With PBE+D3(BJ), we obtain for hexagonal gallium telluride a density of 5.464 g/cm³, a mean distance to the nearest neighbour of 2.560 Å, a lattice constant a of 4.075 Å, a lattice constant c of 16.68 Å and a mean distance from the Te site to its 3 nearest neighbours of 2.680 Å. In experiments on it, a = 4.02, c = 16.71 Å (hexagonal, layered). In experiments on GaTe (monoclinic, C2/m), the density is 5.44 g/cm³.
With DFT-PBEsol, we obtain for GeSi₂ (C2/m) (under uniaxial strain of +1.2% in the [100] direction) an energy relative to the unstrained cell of 1.476 meV/atom and a uniaxial stress, positive in tension of 1.898 GPa.